Computed values

1. unsupported 4-cation-layer (011) slab cleaved from ferroelectric o-HfO₂ (Pca21), polar c axis, 37 Å² surface cell with 3 H₂O adsorbed per face and 1 H⁺ moved from the P+ face to the P− face: PBEsol on r²SCAN+rVV10 geometries (remark: not checked against measurements; the bare film is only metastable) energy change from the bare film (per cell, taking up H2O, negative if favorable) -9.285 eV
2. hexagonal La2O3 (P-3m1), Al on La's site next to N on O's site, charge 0, spin 1/2, on the O site with 6 La at a mean 2.73 Å, about Cs symmetry, nucleus: La with 6 O at 2.36 to 2.85 Å and 1 N at 2.75 Å, 2.75 Å from the atom with the most spin, mean of 2 alike: r²SCAN on HSE06 geometries (remark: this charge is never the stable one) net spin on the atom (in its Voronoi cell) -0.004 electrons
3. Ga dangling bond (back-bonds to two As and one O) near Al₂O₃ on In₀.₅Ga₀.₅As(001) with a cation-terminated surface, 0.5 Å into the In0.5Ga0.5As from interface 1, the upper cation-terminated (001) face of In0.5Ga0.5As against Al2O3, total charge 0, reaction: among the atoms of Ga• + HCl, a step that breaks As-In, In-O, O-Al and Cl-H and forms In-O, In-Cl, Ga-H and Al-O: RPBE (remark: one path at one site in one model; a more direct path may be much lower; an end point may not be fully relaxed; the reactants have a lower arrangement; not checked against measurements) forward barrier 0.07 eV
4. RuCp2 adsorbed on fluorinated bixbyite In2O3(111), with 10.1 F per nm², coverage 0.56 per nm², intact: r²SCAN+rVV10 (remark: the gap nearly closes, so it's sensitive to the cell and method; one of several forms of this termination) shortest nonbonded distance from adsorbate C to surface In 3.03 Å
5. wurtzite gallium(III) nitride, Cl interstitial (Clᵢ), charge state +1: GGA-PBEsol distance from Cl to Ga (the 2nd nearest Ga) 2.33 Å, stretching force constant between Cl and Ga (the 2nd nearest Ga) 6.5 eV/Å²
6. amorphous SiO₂ slab bearing 4.1 OH per square nanometer of surface, band of the Si-O stretch of OH bonded to Si (mixed with the bend of OH bonded to Si; motion of the slab's own bonds; the higher in wavenumber of 2 such; one mode per cell) at the reacting site before the step O-H* + SiMe3(NEt2) → O-SiMe2(NEt2)* + CH4, simulation cell of 1.5 nm²: r²SCAN+rVV10 (remark: not checked against measurements; one small patch, and a learned potential made the glass) infrared intensity (per cell, field normal to the surface) 1.9 km/mol
7. a parallel bilayer of CdI2-type PbBr2 in AbC BcA stacking, sites lettered from the bottom, anions in capitals: rev-vdW-DF2 (remark: not checked against measurements) valence band maximum relative to the vacuum above -7.079 eV, conduction band minimum relative to the vacuum above -4.432 eV
8. hydroxylated α-Al₂O₃(0001) slab carrying 15.3 bridging OH groups per square nanometre, reaction O-H* + Al(iPr)3 → O-Al(iPr)2* + C3H8 (first ligand exchange), simulation cell of area 1.37 nm²: HSE06-D3(BJ)//r²SCAN+rVV10 (remark: the saddle covers only part of the step) calculated gap of the thin slab with its surface states (at the transition state) 5.12 eV
9. Si (001) (2×1 phase, H-capped elsewhere), band of the rock of SiH3 bonded to Si (2 modes per cell) at the reacting site after the step Si2H6(g) → SiH3* + SiH3* (at the two atoms of one dimer (bare Si and bare C)), simulation cell of 2.4 nm²: rev-vdW-DF2 (remark: not checked against measurements; the product may have lower forms) infrared intensity (per cell, field normal to the surface) 0.0 km/mol
10. intermetallic ScAl (Pm3̄m, #221), free-standing [100] NW (diameter 0.6 nm), 5-atom Al₃Sc₂ repeat unit: r²SCAN (remark: magnetic here, unlike the bulk, perhaps spuriously; functionals differ widely on its moments; another spin state competes) largest atomic magnetic moment 0.17 μB, lowest atomic magnetic moment (negative if opposed to the largest) -0.02 μB, net sum of the atomic magnetic moments (per 5-atom cell) 0.16 μB
11. C2H5 adsorbed on Ru(0001) precovered with 5.9 Cl per nm², 1.02 nm² cell: r²SCAN+rVV10//rev-vdW-DF2 (remark: the same calculation in rev-vdW-DF2 missed its lab check on clean surfaces) formation energy (against CH4(g) and H2(g)) 1.20 eV, change in adsorption energy from the clean surface (positive if weaker) 0.48 eV
12. amorphous InGaZnO₄ generated with a cooling rate of 270 K/ps, O vacancy holding one H (charge 0; as H on metal; the missing O was bonded to 2 In, 1 Ga and 1 Zn; nearest metals Ga at 1.8 Å, Zn at 2.0 Å, In at 2.3 Å, In at 3.6 Å and In at 3.7 Å): LAK on r²SCAN geometries (remark: not checked against measurements; a learned potential made the glass; this form is never the stable one in HSE06) standard deviation of the whole ESR pattern from In, Ga and H hyperfine splittings 655.7 mT, standard deviation of the whole ESR pattern from In, Ga and H hyperfine splittings (without the nucleus that adds most) 11.3 mT, participation ratio of the spin (as a share of a cell of about 170 atoms) 0.032
13. amorphous Ga-Zn oxide (Ga:Zn = 1:5), Zn atom (bonded to 4 O; 3.49 Å from the defect) at an O vacancy holding two H (charge 0; as two H on metals; the missing O was bonded to 4 Zn; nearest metals Zn at 2.0 Å, Zn at 2.1 Å, Zn at 2.4 Å, Zn at 2.8 Å and Zn at 2.9 Å): HSE06 on r²SCAN geometries (remark: such values missed their lab check; a learned potential made the glass; includes a lasting rearrangement of the glass) quadrupole coupling C_Q of ⁶⁷Zn -38.4 MHz
14. an interstitial O2 molecule in amorphous In-Zn oxide (In:Zn = 2:1), mean over sites beside voids: DD-PBE0 (remark: a learned potential made the glass; not checked against measurements, and a related check on crystals missed) effective correlation energy U 0.32 eV
15. silicon carbide (F4̄3m, #216), undissociated screw dislocation with interstitial H at its core,, Burgers vector 1/2⟨110⟩, line along ⟨110⟩, core structure: glide set, reconstructed with a double period, one defect per 12.3 Å of line: r²SCAN (remark: this method missed its lab check in Si) binding energy to the dislocation (positive if they attract, charge +1) 2.15 eV, binding energy to the dislocation (positive if they attract, charge -1) 2.02 eV
16. bare monoclinic ZrO2(-111), F atom (bonded to Zr of the surface) of reacted SF4 (split into F3S (on O and Zr) and F (on Zr)), coverage 0.75 per nm²: r²SCAN+rVV10 (remark: other products may be lower) bond length F-Zr (to the surface) 1.93 Å, height above the adsorbate-free surface's top heavy atom 0.6 Å
17. AlN(101̄0) fully covered with Al-NH₂ and N-H groups (one NH₂ per top Al, one H per top N), Al atom (in C3H10AlN2O; bonded to O and N, and to 3 N of the surface) of the adsorbed product of the step N-AlMe(OiPr)* + N2H4 → N-Al(OiPr)(NHNH2)* + CH4 (earlier: AlMe2(OiPr) monomer binds at N-H and loses Me as CH4), adsorption density 1.08 nm⁻²: PBEsol ΔSCF on r²SCAN+rVV10 geometries (remark: not checked against measurements; the product may have lower forms) core-level Al 2p3/2 binding-energy shift (relative to Al bonded to O and 2 C in gaseous AlMe2(OiPr)) -1.94 eV
18. amorphous In-Zn-O with In:Zn = 1:2, O atom (bonded to 2 In and 2 Zn; 3.45 Å from the defect) at an O vacancy holding two H (charge +2; as one H on metal and a hydroxyl; the missing O was bonded to 1 In and 3 Zn; nearest metals Zn at 1.7 Å, In at 1.9 Å, Zn at 2.2 Å, Zn at 2.7 Å and In at 3.3 Å): r²SCAN (remark: such values missed their lab check; a learned potential made the glass) quadrupole coupling C_Q of ¹⁷O -2.91 MHz, field-gradient asymmetry η 0.44
19. amorphous In-Ga-Zn oxide (In:Ga:Zn = 2:3:1), O atom (bonded to 2 In, 1 Ga and 1 Zn; 2.76 Å from the defect) at an O vacancy holding two H (charge 0; as two H on metals; the missing O was bonded to 1 In and 2 Ga; nearest metals Ga at 2.0 Å, In at 2.1 Å, Ga at 2.5 Å, In at 3.0 Å and Ga at 3.4 Å): r²SCAN (remark: such values missed their lab check; a learned potential made the glass) quadrupole coupling C_Q of ¹⁷O 4.81 MHz, field-gradient asymmetry η 0.25
20. 16.4 N atoms nm⁻² on initially bare CoSi₂(111) ending in a Si-Co-Si trilayer, cell area 1.10 nm²: r²SCAN+rVV10 (remark: a rebuilt layer, which a real surface needn't reach; r2SCAN+rVV10's magnetism here may be an artefact) mean Bader charge before the modification (surface Si bonded to 3 N of the added atoms) 0.43 e, mean Bader charge after the modification (surface Si bonded to 3 N of the added atoms) 2.44 e, mean length of the intact back bonds to Co before the modification (surface Si bonded to 3 N of the added atoms) 2.263 Å, mean length of the intact back bonds to Co after the modification (surface Si bonded to 3 N of the added atoms) 2.293 Å
21. gaseous BCl(PH3), name: chloro(phosphine)boron: binary-encounter-Bethe (BEB) theory on G0W0 levels//ωB97X-D3(BJ) (remark: not checked against measurements; a ground state's spin is unsure) electron-impact ionization rate coefficient (Maxwellian electrons, kT = 2 eV) 3.6e-16 m³/s, electron-impact ionization rate coefficient (Maxwellian electrons, kT = 3 eV) 2.8e-15 m³/s, electron-impact ionization rate coefficient (Maxwellian electrons, kT = 5 eV) 1.7e-14 m³/s, electron-impact ionization rate coefficient (Maxwellian electrons, kT = 10 eV) 8.3e-14 m³/s
22. reaction Ir(CH2CHCHCH2)(Cp)* + O* → Ir(CH2CHCHCH)(Cp)* + OH* on Ir(100): optB88-vdW//rev-vdW-DF2 (remark: this method puts whole depositions too far uphill) reaction energy (each species adsorbed separately) -3.75 eV
23. H-elimination step cyclo[C(CHCH₃)CHCHCHCH]* → cyclo[C(CHCH₂)CHCHCHCH]* + H* on an Rh(100) slab: RPBE//rev-vdW-DF2 activation barrier from the adsorbed reactant 0.58 eV, energy of the transition state relative to the gas-phase reactant -1.51 eV
24. vanadium aluminum carbide (P6₃/mmc, #194), Cd substituting for C (Cd_C): r²SCAN magnetic moment of Cd 0 μB, relaxation volume 24.2 Å³, shortest Cd-V distance 2.34 Å, shortest Cd-Al distance 2.95 Å